DFT results

crystal, system, theory, remark, result
the gas-phase dissociative electron attachment e⁻ + AsO(OH)2 → As(OH)2⁻ + O, -, B2GP-PLYP-D3(BJ)//ωB97X-D3(BJ), not checked against measurements, minimum energy thermochemically required for the reaction at 0 K 2.75 eV
amorphous HfO2 with 6.7 OH/nm², "reaction AcOH → OAc* + H* (by O-H scission; AcOH = acetic acid), in-plane cell area 1.19 nm², pressure of the gas 10 Pa", transition-state theory on optB88-vdW//r²SCAN+rVV10, "r2SCAN+rVV10 missed its lab check on sticking probabilities; no saddle was found; one patch of a glass that a learned potential made; other bonds change too; the product can fall back, so it assumes a further step that takes 1 s", "log₁₀ of the net reaction rate per surface site (s⁻¹) at 150 °C, side reactions ignored 2.8; log₁₀ of the net reaction rate per surface site (s⁻¹) at 250 °C, side reactions ignored -0.3; log₁₀ of the net reaction rate per surface site (s⁻¹) at 350 °C, side reactions ignored -2.4; log₁₀ of the net reaction rate per surface site (s⁻¹) at 450 °C, side reactions ignored -3.9"